- WMoN2 (P3m1), (11-20) surface, 5.8 Å film: PBEsol surface energy γ 1.57 J/m2
- Al3Ag (Pm-3m), (111) surface, 7.0 Å film: revPBE (remark: doubtful: it includes the strain energy of another functional's geometry) surface energy γ 0.45 J/m2
- V3Mn (Cmmm), (010) surface, 8.5 Å film: PBE (remark: doubtful) surface energy γ 2.65 J/m2
- trigonal Zn<sub>3</sub>MgO<sub>4</sub> (#156), (11-20)-oriented surface, thickness t = 4.9 Å: SevenNet-l3i5 (machine-learned potential) surface energy γ 1.02 J/m2
- orthorhombic TaBiTe<sub>4</sub> (#31), (100)-oriented surface, thickness t = 3.9 Å: PET-MAD-S 1.6 (machine-learned potential) surface energy γ 0.19 J/m2
- rock-salt scandium monoantimonide (#225), (001)-oriented surface, thickness t = 5.9 Å: PW91 (remark: doubtful: it includes the strain energy of another functional's geometry) surface energy γ 0.51 J/m2
- cubic titanium (#225), (110)-oriented surface, thickness t = 12.9 Å: PBEsol surface energy γ 2.08 J/m2; vs measured: Ti (phase not stated): mean surface energy = 1.69 J/m² (at the melting point)
- rhombohedral Zr<sub>2</sub>CN (#166), (11-20)-oriented surface, thickness t = 9.8 Å: PBEsol surface energy γ 3.26 J/m2
- CoFe (P-6m2), (11-20) surface, 7.3 Å film: EAM (force field) surface energy γ 2.07 J/m2
- rhombohedral GaBSb<sub>2</sub> (#160), (11-20)-oriented surface, thickness t = 6.1 Å: MACE-MPA-0 (machine-learned potential) surface energy γ 0.25 J/m2
- monoclinic Al<sub>5</sub>Mg (#12), (010)-oriented surface, thickness t = 7.3 Å: r²SCAN surface energy γ 0.97 J/m2
- orthorhombic CuSrO<sub>2</sub> (#63), (001)-oriented surface, thickness t = 6.0 Å: PBE surface energy γ 0.89 J/m2
- NaCl-type lutetium monobismuthide, (001)-oriented surface, thickness t = 15.5 Å: PBEsol (remark: doubtful: it includes the strain energy of another functional's geometry) surface energy γ 0.61 J/m2
- rock-salt rubidium chloride (#225), (001)-oriented surface, thickness t = 9.8 Å: PET-OMat-S+D3(BJ) (machine-learned potential) surface energy γ 0.19 J/m2
- NiZnInBi (P3m1), (11-20) surface, 4.3 Å film: PBEsol surface energy γ 0.82 J/m2
- rhombohedral NiCoSi<sub>4</sub> (#166), (10-10)-oriented surface, thickness t = 5.4 Å: SevenNet-l3i5 (machine-learned potential) surface energy γ 1.61 J/m2
- orthorhombic SnCu<sub>2</sub>Ag (#63), (001)-oriented surface, thickness t = 8.8 Å: r²SCAN surface energy γ 0.84 J/m2
- O3-MoLiO<sub>2</sub>, (11-20)-oriented surface, thickness t = 5.5 Å: PBE (remark: doubtful: it includes the strain energy of another functional's geometry) surface energy γ 1.25 J/m2
- rhombohedral VScC<sub>2</sub> (#166), (11-20)-oriented surface, thickness t = 7.7 Å: PET-MAD-S 1.6 (machine-learned potential) surface energy γ 2.79 J/m2
- rhombohedral InGaAsBi (#160), (11-20)-oriented surface, thickness t = 11.0 Å: PBEsol+D3(BJ) (remark: doubtful: it includes the strain energy of another functional's geometry) surface energy γ 0.69 J/m2
- orthorhombic TiHfCSi (#26), (010)-oriented surface, thickness t = 9.6 Å: LDA (remark: doubtful: it includes the strain energy of another functional's geometry) surface energy γ 2.36 J/m2
- tetragonal SnTiSr<sub>2</sub>O<sub>6</sub> (#87), (100)-oriented surface, thickness t = 5.7 Å: PBE surface energy γ 0.80 J/m2
- trigonal Ti<sub>2</sub>ZrN<sub>3</sub> (#164), (10-10)-oriented surface, thickness t = 5.3 Å: PBEsol surface energy γ 2.99 J/m2
- orthorhombic Al<sub>3</sub>P<sub>2</sub>As (#44), (010)-oriented surface, thickness t = 11.8 Å: r²SCAN (remark: doubtful: it includes the strain energy of another functional's geometry) surface energy γ 1.03 J/m2
- face-centered cubic copper, (001)-oriented surface, thickness t = 9.1 Å: PBEsol (remark: doubtful: it includes the strain energy of another functional's geometry) surface energy γ 1.80 J/m2; vs measured: Cu (Fm-3m): mean surface energy = 1.65 J/m² (solid-vapor)
- orthorhombic Mo<sub>3</sub>V (#65), (010)-oriented surface, thickness t = 4.4 Å: PBE (remark: doubtful: it includes the strain energy of another functional's geometry) surface energy γ 2.75 J/m2
- monoclinic niobium(IV) telluride (#12), (010)-oriented surface, thickness t = 5.4 Å: rev-vdW-DF2 (remark: doubtful: it includes the strain energy of another functional's geometry) surface energy γ 0.62 J/m2
- tetragonal ZnBeO<sub>2</sub> (#122), (110)-oriented surface, thickness t = 9.1 Å: SevenNet-0 (machine-learned potential) surface energy γ 1.03 J/m2
- tetragonal In<sub>5</sub>P<sub>2</sub>As<sub>2</sub>Sb (#119), (100)-oriented surface, thickness t = 6.5 Å: PBE (remark: doubtful: it includes the strain energy of another functional's geometry) surface energy γ 0.48 J/m2
- cubic strontium difluoride, (111)-oriented surface, thickness t = 6.8 Å: rSCAN (remark: doubtful: it includes the strain energy of another functional's geometry) surface energy γ 0.45 J/m2; vs measured: surface energy = 0.356 J/m² (single crystal, (111) face, cleavage)
- hcp yttrium, (0001)-oriented surface, thickness t = 16.7 Å: MEAM (force field) surface energy γ 1.66 J/m2
- orthorhombic NbTaCS (#44), (010)-oriented surface, thickness t = 4.7 Å: PBEsol surface energy γ 2.66 J/m2